the reaction SiClF* → SiF* + Cl* on Si-terminated MnP-type RhSi(011) (axes b < a < c) by harmonic transition-state theory on rev-vdW-DF2 (remark: this method missed its lab check on barriers) => 200 °C forward rate constant, log10(k/s⁻¹) 9.2, 300 °C forward rate constant, log10(k/s⁻¹) 9.9, 400 °C forward rate constant, log10(k/s⁻¹) 10.3, lg(k_rev/s⁻¹) at 300 °C, site-normalised, unit coverages 9.8
wurtzite CoO(0001) with 5.7 bridging OH per nm² (a model of cobalt's native oxide), tetrakis(dimethylamido)hafnium adsorbed on a full inhibitor layer of acetylacetone (enol) (bound by Hacac + OH* → C5H7O2* + H2O; 2.8 per nm²), 1.40 nm² cell by r2SCAN+rVV10 => minimum Hf(molecule)–H(inhibitor) distance 3.11 angstrom, Δz of the precursor's Hf from the undisturbed layer's top heavy atom, positive above it 2.9 angstrom, net molecular charge in the adsorbed state (Bader partitioning) 0.01 e
gaseous IrHF3, name: trifluorohydridoiridium by CCSD(T)//ωB97X-D3(BJ) (remark: not checked against measurements) => vertical ionisation energy (VIE) 10.84 eV, adiabatic ionization energy 10.18 eV, VEA 2.52 eV, adiabatic electron affinity (AEA) 3.86 eV, vertical detachment energy (VDE) of the anion 4.52 eV
Ba₃Ge₂N₂ (P2₁/m, No. 11), crystal structure from r2SCAN, cell edges b, a, c in order of increasing length by r2SCAN+SOC + Boltzmann transport with a constant mean free path (remark: the same calculation in r2SCAN missed its lab check; without dispersion, so weakly bound layers or chains may lie too far apart; a component's sign depends on the scattering that is assumed; so anisotropic that a polycrystal's value can lie far from the mean; numerically unsure, as it hardly conducts in one direction) => direction-averaged ordinary low-field Hall coefficient R_H at 295 K (negative for electrons) -6.40 ×10⁻¹⁰ m³/C
Mg at the Σ11 (113)[1-10] symmetric tilt grain boundary in fcc Ir, 1.17 solute atoms per nm² by r²SCAN (remark: this method missed its lab check) => lowest segregation energy E_seg,min with respect to the most stable solute site in bulk Ir (negative if bound) -0.21 eV
defect complex of an oxygen vacancy and an added fluorine atom near the a-HfO₂/a-InGa₃Zn₂O₈ heterointerface, depth in a-InGa₃Zn₂O₈ = 0.7 Å, relative to interface 1 by HSE (remark: one site in one model; a nearby site is lower; a lower state of another sort isn't counted; a lower structure may be missing; not checked against measurements) => E_B, positive when bound, relative to interstitial F 5.4 Å deep in amorphous InGa₃Zn₂O₈, E_F = E_VBM of amorphous InGa₃Zn₂O₈ -2.22 eV, E_bind (> 0 if bound) relative to interstitial F 5.4 Å into amorphous InGa₃Zn₂O₈, E_F at mid-gap (a-InGa₃Zn₂O₈) 0.64 eV, E_b(F) referenced to F interstitial 5.4 Å inside a-InGa₃Zn₂O₈, bound > 0, E_F = E_C of a-InGa₃Zn₂O₈ 1.18 eV
low-cristobalite SiO₂(101) with 4.9 single silanol groups per square nanometre, reaction O-MoCl3(OH)* + H2O → O-MoCl2(OH)2* + HCl (co-reactant's ligand exchange; following O-H* + MoCl5 → O-MoCl4* + HCl and then O-MoCl4* + H2O → O-MoCl3(OH)* + HCl; the grafted Mo is bonded to one O of the surface), 1.63 nm² supercell by HSE06-D3(BJ)//r2SCAN+rVV10 with a CCSD(T) cluster correction (remark: not checked against measurements) => reactant adsorption energy (negative if bound) -1.05 eV, overall reaction energy, from separated reactants to separated products 0.21 eV, E_rxn with the gaseous product still adsorbed, relative to the separated reactants -0.28 eV, desorption energy of the gas-phase product 0.48 eV
A15 V₃As, r2SCAN-relaxed structure by r2SCAN+SOC + Boltzmann transport with a constant relaxation time (remark: the same calculation in r2SCAN missed its lab check on Hall coefficients for a constant mean free path) => low-field ordinary Hall constant at 295 K (positive if hole-like) 6.03 ×10⁻¹⁰ m³/C